| Formula | Case | Functional | Remark | Result |
|---|---|---|---|---|
| bare Ta(110) | N atom (bonded to 5 Ta of the surface) of adsorbed atomic N, coverage 0.81 per nm² | RPBE ΔSCF on r2SCAN+rVV10 geometries | - | N 1s binding energy (referenced to the Fermi level, calibrated to one measured line) 397.19 eV |
| hydroxylated m-HfO₂(1̄11) with terminal and bridging OH coverages of 2.3 and 2.3 nm⁻² | N atom (in C12H29N3Ta; bonded to 2 C and Ta, and to Hf of the surface) of the adsorbed product of the step O-H* + Ta(NtBu)(NEt2)3 → O-Ta(NtBu)(NEt2)2* + HNEt2, coverage 0.76 per nm² | r2SCAN ΔSCF on r2SCAN+rVV10 geometries | its lab check passed, but had no case like this; the product may have lower forms | EB(N 1s) (adsorbate-free surface E_vac = 0, calibrated to one experimental line) 402.95 eV |
| amorphous Al₂O₃ film with TiN(001) top and bottom electrodes and 5.2 × 10¹⁴ cm⁻² of extra oxygen | N atom (bonded to 6 Ti at 2.11 to 2.27 Å; bonded to the added Ti; in the electrode's outer plane) at Ti on Al's site (2.2 Å into the amorphous Al2O3 from the electrode's outer plane) in a stack | r2SCAN ΔSCF | atoms' shifts narrowly missed their lab check; one small model of the interface; the stack has a lower, rebuilt form | N 1s BE (vs. EF, calibrated to one measured line) 396.68 eV; N 1s core-level shift relative to the mean binding energy inside the defect-free electrode -0.61 eV |
| clean c-TaN(100) with a distorted structure | surface N atom (bonded to 4 Ta, and to Al of the adsorbate; 0.2 Å above the adsorbate-free surface's top heavy atom) beside intact adsorbed AlEt3, coverage 0.65 per nm² | PBEsol ΔSCF on r2SCAN+rVV10 geometries | its lab check passed, but had no case like this; the thin slab distorts; the surface is metastable, as it has a lower form; the slab is probably too thin, so it may be 0.4 eV off | N 1s binding energy (referenced to the Fermi level, calibrated to one measured line) 397.96 eV; ΔBE(N 1s) vs. the substrate peak -0.68 eV |
| hydroxylated alpha-phase Al₂O₃ (0001) with 15.3 × 10¹⁴ bridging OH groups per cm² | N atom (in a molecule with no bond to the surface; bonded to H, C and N; donating an H bond to O) of intact adsorbed 1,2,4-triazole, coverage 0.73 per nm² | r2SCAN ΔSCF on r2SCAN+rVV10 geometries | - | EB(N 1s) (adsorbate-free surface E_vac = 0, calibrated to one experimental line) 405.46 eV |
| hydroxylated hexagonal La2O3(0001), with 10.0 OH per nm² | N atom (in C6H16N2Zr; bonded to 2 C and Zr; accepting an H bond from O; one of 2 alike) of the adsorbed product of the step O-H* + O-Zr(NEtMe)3* → (O)2Zr(NEtMe)2* + HNEtMe (earlier: Zr(NEtMe)4 binds at O-H and loses NEtMe as HNEtMe), coverage 0.83 per nm² | HSE06 ΔSCF on r2SCAN+rVV10 geometries | its lab check passed, but had no case like this; one of several forms of this termination; the surface is metastable, as it has a lower form; the product may have lower forms; a little less sure, as it converged slowly | EB(N 1s) (adsorbate-free surface E_vac = 0, calibrated to one experimental line) 400.82 eV |
| bare Co(0001) | N atom (in CH3N; bonded to C, and to 3 Co of the surface) of the adsorbed product of the step NMe2* → NMe* + CH3* (earlier: NMe2 is adsorbed alone), coverage 1.19 per nm² | RPBE ΔSCF on r2SCAN+rVV10 geometries | its lab check passed, but had no case like this; the product may have lower forms | N 1s binding energy (referenced to the Fermi level, calibrated to one measured line) 397.06 eV |
| β-Si₃N₄ (0001) surface without adsorbates | surface N atom (bonded to 2 Si, and to C and Co of the adsorbate; 0.3 Å below the adsorbate-free surface's top heavy atom) beside intact adsorbed dicobalt hexacarbonyl tert-butylacetylene, coverage 0.67 per nm² | r2SCAN ΔSCF on r2SCAN+rVV10 geometries | its lab check passed, but had no case like this; the surface is metastable, as it has a lower form; partly dissociated, with a bond stretched by over 18%; at best metastable, as a reacted form is lower; a bond of the surface opens | EB(N 1s) (adsorbate-free surface E_vac = 0, calibrated to one experimental line) 404.07 eV; ΔBE(N 1s) vs. the substrate peak 1.44 eV; initial-state contribution to the N 1s core-level shift relative to the substrate peak 1.75 eV; ΔBE_final(N 1s) vs. substrate peak -0.31 eV |
| uncovered (100) face of Si₀.₅Ge₀.₅, reconstructed into asymmetric dimers with primitive (2×2) periodicity | N atom (in C6H18N3Sn; bonded to 2 C and Sn; one of 2 alike) of reacted Sn(NMe2)4 (split into C6H18N3Sn (on Ge and Si) and C2H6N (on Si)), coverage 0.82 per nm² | HSE06 ΔSCF on r2SCAN+rVV10 geometries | its lab check passed, but had no case like this; one random arrangement of the alloy; other products may be lower | EB(N 1s) (adsorbate-free surface E_vac = 0, calibrated to one experimental line) 403.11 eV |
| amorphous SiO₂ film with TiN(001) top and bottom electrodes and 1.7 × 10¹⁴ cm⁻² of extra oxygen | N atom (bonded to 4 Ti at 1.95 to 2.08 Å; 2.2 Å from the defect's centre; in the electrode's outer plane) at a Ti vacancy (in the electrode's outer plane) in a stack | LAK ΔSCF on r2SCAN geometries | atoms' shifts narrowly missed their lab check; one small model of the interface | N 1s BE (vs. EF, calibrated to one measured line) 396.05 eV; N 1s core-level shift relative to the mean binding energy inside the defect-free electrode -1.12 eV |
| α-cristobalite SiO2(101) with 2.4 OSiMe3 and 2.4 OH per nm² | N atom (in a molecule with no bond to the surface; bonded to 2 C and Hf; one of 4 alike) of intact adsorbed Hf(NEtMe)4, coverage 0.61 per nm² | r2SCAN ΔSCF on r2SCAN+rVV10 geometries | its lab check passed, but had no case like this; one of several forms of this termination | EB(N 1s) (adsorbate-free surface E_vac = 0, calibrated to one experimental line) 402.11 eV |
| amorphous Si2N2O with 1.7 NH2, 3.4 OH and 3.4 NH per nm² | surface N atom (bonded to 2 H and Si, and to Zr of the adsorbate; level with the adsorbate-free surface's top heavy atom; one of 2 alike) beside intact adsorbed ZrCl4, coverage 0.85 per nm² | PBEsol ΔSCF on r2SCAN+rVV10 geometries | its lab check passed, but had no case like this; one small patch, and a learned potential made the glass; the surface is metastable, as it has a lower form | EB(N 1s) (adsorbate-free surface E_vac = 0, calibrated to one experimental line) 404.28 eV; ΔBE(N 1s) vs. the substrate peak 1.99 eV |
| bare β-Ga2O3(010) | N atom (in C2H6N; bonded to 2 C, and to 2 Ga of the surface) of the adsorbed product of the step Hf(NMe2)4 → Hf(NMe2)3* + NMe2*, coverage 0.73 per nm² | HSE06 ΔSCF on r2SCAN+rVV10 geometries | its lab check passed, but had no case like this; the surface is metastable, as it has a lower form; the product may have lower forms | EB(N 1s) (adsorbate-free surface E_vac = 0, calibrated to one experimental line) 404.93 eV |
| a-Al₂O₃/a-InGaZnO₄ stack | added N atom (bonded to 1 N at 1.56 Å, 1 Al at 1.84 Å and 1 In at 2.09 Å; 0.2 Å into the amorphous Al2O3 from the interface) at an O vacancy with 2 N in place of 2 O beside it (charge +2; 0.6 Å into the amorphous Al2O3 from the interface) in a stack | r2SCAN ΔSCF on HSE06 geometries | atoms' shifts narrowly missed their lab check; one small model of the interface; includes a wider rearrangement of the stack; an unsure alignment; atoms move off their sites | core-level N 1s binding energy (on a scale that puts the mean O 1s line of the amorphous Al2O3 at 531 eV, calibrated to one measured line of each element) 397.82 eV |
| NH-terminated TiN(111) (1 ML of NH on the sites of the next N layer) | surface N atom (bonded to 3 Ti, and to Al of the adsorbate; 0.1 Å above the adsorbate-free surface's top heavy atom) beside intact adsorbed AlCl3, coverage 1.08 per nm² | RPBE ΔSCF on r2SCAN+rVV10 geometries | its lab check passed, but had no case like this; an idealized termination; a bond of the surface opens | N 1s binding energy (referenced to the Fermi level, calibrated to one measured line) 396.00 eV; ΔBE(N 1s) vs. the substrate peak -1.22 eV |
| AlN(101̄0) fully covered with Al-NH₂ and N-H groups (one NH₂ per top Al, one H per top N) | surface N atom (bonded to 3 H and Al; donating an H bond to N, donating an H bond to O; 0.1 Å above the adsorbate-free surface's top heavy atom) beside reacted acetylacetone (enol) (split into C5H7O2 (with no bond to the surface) and H (on N)), coverage 1.08 per nm² | PBEsol ΔSCF on r2SCAN+rVV10 geometries | its lab check passed, but had no case like this; other products may be lower | EB(N 1s) (adsorbate-free surface E_vac = 0, calibrated to one experimental line) 403.88 eV; ΔBE(N 1s) vs. the substrate peak 2.93 eV |